Computed values

With PBEsol, we obtain for a single nickel adatom at the B-type step edge, with its triangular microfacet, on rhodium (111) a nearest-neighbor Rh distance at the step foot of 2.38 angstrom, a q_B at the foot of the step of 0.15 e and a magnitude of the Hirshfeld-partitioned spin moment at the step foot of 0.00 Bohr magnetons.
Calculations on a single Co adatom on two layers of pseudomorphic Rh on Ru(0001) with PBEsol (remark: the added element's arrangement is assumed) yield a nearest-neighbor Rh distance at the saddle point of the minimum-barrier hop of 2.26 angstrom, an adatom z coordinate at the saddle point of the easiest hop, with the clean surface's topmost atom at z = 0 of 1.69 angstrom, a Bader charge in the transition state (TS) of the easiest hop of 0.32 e and a magnitude of the adatom's Hirshfeld magnetic moment (spin only) at the easiest hop's transition state of 2.15 Bohr magnetons.